Ga replacing Al (GaAl) in AlZnCu2Se4 (space group No. 121) (1 in 4) was studied in PBEsol, where its DOS within ~0.4 eV of E_F equals 0.472 states/eV per atom.